Calculated properties

Q: What does LDA give for Hf4AuGeC2 (space group P-6m2) (+3% biaxial strain in the (0001) plane)?
A: The density of states within about 0.2 eV of the Fermi energy is 0.475 states/eV per atom.

In the lab, Ni (Fm-3m) shows a shear modulus of 76 GPa (typical value), a Young's modulus of 207 GPa and a C11 of 246.5 GPa (fcc).
Task: estimate the PBEsol result for Ni (space group Fm-3m).
Answer: density of states within about 0.2 eV of the Fermi energy 1.674 states/eV per atom, average v_F 2.789 10⁵ m/s, spin polarization P close to the Fermi level -79.91 %, Voigt–Reuss–Hill shear modulus 105.7 GPa, polycrystalline Young's modulus (Hill) 274.6 GPa and C11 312.6 GPa

Q: What does MS-PBEl give for PuFe3B2 (space group P6/mmm) (remark: doubtful)?
A: The density of states within about 0.2 eV of the Fermi energy is 1.266 states/eV per atom, the spin polarization P close to the Fermi level is 71.92 % and the maximum local spin moment is 4.635 μ_B.

Q: What does LDA give for CoGa2 (space group P4/mmm)?
A: The density of states within about 0.2 eV of the Fermi energy is 0.531 states/eV per atom and the average v_F is 5.527 10⁵ m/s.